Calculated properties

Calculations on interstitial O near the interface of Al2O3 on cation-terminated In0.5Ga0.5As(001) (5.8 Å into the amorphous Al2O3 from interface 1, the upper cation-terminated (001) face of In0.5Ga0.5As against Al2O3, bonded to 2 Al + 1 O at charge 0, bonded to 3 Al at charge -2) with TASK (remark: one site in one model; shallow levels aren't counted; includes a wider rearrangement of the stack) yield a stable charge across the gap of In0.5Ga0.5As of -2 e.